DFT results

In experiments on WSi2 on SiO2 (amorphous), the Schottky barrier for electrons is 3.9 eV (film, SiO2 electron affinity taken as 0.9 eV, C-V). When I4/mmm WSi2(001) on P41212 SiO2(100), fit 4 is calculated with r2SCAN+rVV10 with HSE06 band edges (remark: this method failed a lab check: a barrier's change between two metals on one substrate), the electron Schottky barrier is 2.84 eV and the hole Schottky barrier is 4.72 eV. When the NbGa3(001)/PtO2(100) interface is calculated with r2SCAN+rVV10 with HSE06 band edges (remark: this method failed a lab check: a barrier's change between two metals on one substrate), the electron Schottky barrier is 0.982 eV and the hole Schottky barrier is 1.13 eV. We ran r2SCAN+rVV10 with HSE06 band edges on the ScSi(111)/InGaZnO4(11-20) interface (remark: this method failed a lab check: a barrier's change between two metals on one substrate) and found that its electron Schottky barrier is -0.211 eV and its hole Schottky barrier is 3.20 eV. We ran r2SCAN+rVV10 with HSE06 band edges on the Mo(110)/cubic CdSe(110) interface, coincidence cell 3 (remark: this method failed a lab check: a barrier's change between two metals on one substrate) and found that its electron Schottky barrier is -0.365 eV and its hole Schottky barrier is 1.76 eV. We ran r2SCAN with HSE06 band edges on a NiGe/ZnS(001) Schottky contact (remark: this method failed a lab check: a barrier's change between two contacts on one III–V crystal; this method failed a lab check: a barrier's change between two nitrides or other such compounds on Si or Ge) and found that its electron Schottky barrier is 1.56 eV and its hole Schottky barrier is 1.80 eV. We ran r2SCAN+rVV10 with HSE06 band edges on the Au(100)/SrSnO3(010) interface (remark: this method failed a lab check: a barrier's change between two metals on one substrate) and found that its electron Schottky barrier is 1.27 eV and its hole Schottky barrier is 2.30 eV. Experiment gives Nb on GaAs a Schottky barrier for electrons of 0.77 eV (film, 1e+16 carriers per cm³, MOCVD-grown GaAs, metal deposited in UHV, I-V). When the Nb(110)/GaAs(110) interface is calculated with r2SCAN+rVV10 with HSE06 band edges (remark: this method failed a lab check: a barrier's change between two metals on one substrate), the electron Schottky barrier is 0.615 eV and the hole Schottky barrier is 0.691 eV. When a film of Cu(001) on PbF2(111) is calculated with r2SCAN+rVV10 with HSE06 band edges, the electron Schottky barrier is 2.12 eV. We ran r2SCAN+rVV10 with HSE06 band edges on the Rh(110)/InS(100) interface (remark: this method failed a lab check: a barrier's change between two metals on one substrate) and found that its electron Schottky barrier is 0.711 eV and its hole Schottky barrier is 1.18 eV. When monolayer WS2 on Fe(100) is calculated with r2SCAN+rVV10 with HSE06 band edges (remark: this method failed a lab check: a barrier's change between two contacts, against spectra), the electron Schottky barrier is 0.500 eV and the hole Schottky barrier is 1.57 eV. When the Al(111)/Ag2BaS2(0001) interface is calculated with r2SCAN+rVV10 with HSE06 band edges (remark: this method failed a lab check: a barrier's change between two metals on one substrate), the electron Schottky barrier is 0.402 eV and the hole Schottky barrier is 1.58 eV. When Fm-3m Al(100) on Pmc21 InGaN2(100) [wurtzite (11-20)] is calculated with r2SCAN+rVV10 with HSE06 band edges (remark: this method failed a lab check: a barrier's change between two metals on one substrate), the electron Schottky barrier is -0.303 eV and the hole Schottky barrier is 1.90 eV.